transition-state theory on r²SCAN+rVV10 predicts that the reaction [C2H5O]* + HfCl4 → Cl* + [C2H5O]HfCl3 at a full inhibitor layer of ethanol (bound by EtOH → C2H5O* + ½ H2; 6.7 per nm²) on clean TiN (100) facet (surface cell area 1.78 nm², p = 10 Pa) (remark: not checked against measurements; from a constrained structure, not a true saddle; the constraint may raise the top; with estimated vibrations) has a log10 of the prefactor of the reaction from the adsorbed state in s⁻¹ (250 °C) of 12.7 and a log10 of the rate constant of the reaction from the adsorbed state in s⁻¹ (250 °C) of -2.9.